Computed values

With r2SCAN meta-GGA, we obtain for Ir at the Ti position in rutile TiO2 (P42/mnm) (charge -1, atom: Ti with 6 O at 1.90 to 2.00 Å, 2.9 Å from the defect) a net Bader charge on Ti in the ground state of 2.32 e and a defect-induced change in the Bader charge on titanium of -0.02 e.

With r2SCAN on r2SCAN+rVV10 geometries, we obtain for a surface Ti atom (bonded to H and 8 Si, and to B of the adsorbate; level with the adsorbate-free surface's top heavy atom) beside intact adsorbed BH3 on clean (001) face of TiSi2 in the C54 structure (adsorption density 0.64 nm⁻²) (remark: the thin slab distorts; the surface is metastable, as it has a lower form; a bond of the surface opens) a Ti Bader charge (ground state) of 1.29 e and a Bader charge of Ti with the core hole (hole charge included) of 0.90 e.